DFT results

When ZrHfO4 in Pmmn is calculated with DFT (r2SCAN), the calculated smallest direct gap is 4.787 eV.
We ran DFT (r2SCAN) on the Na2ClBr (11-20) surface in #166 (15.9 Å film) and found that its electron affinity is 1.60 eV.
We ran DFT (PBE) on the (11-20) surface of Ga2PAs in P3m1 (3.9 Å film) (remark: doubtful: it includes the strain energy of another functional's geometry) and found that its surface energy is 0.45 J/m².
When the NiCuAl (11-20) surface in #156 (6.7 Å film) is calculated with DFT (PBE) (remark: doubtful: it includes the strain energy of another functional's geometry), the surface energy is 1.82 J/m².
We ran DFT (r2SCAN) on BPS4 in I-4 and found that its formation energy is -0.37 eV per atom.
When the MnP-type tungsten phosphide (001) surface (12.5 Å film) is calculated with PET-OMAD-S (machine-learned potential), the surface energy is 2.36 J/m².
When CuPt-ordered GaAlAs2 is calculated with DFT (r2SCAN) (remark: doubtful: it includes the strain energy of another functional's geometry), the formation energy is -0.54 eV per atom.
We ran WC on the MgCd4S4Te (100) surface in #119 (6.4 Å film) and found that its ionization energy is 5.06 eV.
We ran DFT (LDA) on Ga substituting for Ge (next to 1 S and 2 Se) in SnGe3SSe3 in Pm (1 in 12) (remark: doubtful: it includes the strain energy of another functional's geometry) and found that its substitution energy is 0.22 eV.
We ran PBE0@PBE on the (110) surface of 3C-SiC in F-43m (7.8 Å film, hydrogen-capped) and found that its electron affinity is 2.39 eV.
In the lab, Ti2O3 (β, R-3c) shows a formation enthalpy of -1520.9 kJ/mol (298 K). When Th2S3-type titanium sesquioxide is calculated with DFT (PBEsol), the formation energy is -3.05 eV per atom.
We ran DFT (PBEsol) on the CSi2 (11-20) surface in #156 (6.4 Å film) and found that its mean distance to the nearest neighbour is 1.918 Å, its distance between the film's outermost nuclei is 6.259 Å and its shortest distance between two atoms is 1.793 Å.